At the HISS level, O interstitial (O_i) near the interface, m-HfO2(001) on a-SiO2 (0.1 Å into the monoclinic HfO2 from interface 1, bonded to 1 O at charge +2, bonded to 2 Si at charge -2, Fermi level at the VBM of monoclinic HfO2, against O2 molecules) (remark: one site in one model; its depth differs with its charge; not checked against measurements) shows an E_f (q = +1) of -0.77 eV.
At the optB88-vdW//rev-vdW-DF2 level, CH3C(CH)CH3 adsorbed on the Al/Ru-terminated RuAl(110) surface (remark: the same calculation in rev-vdW-DF2 missed its lab check) shows a formation energy referenced to gas-phase CH4 and H2 of 2.57 eV.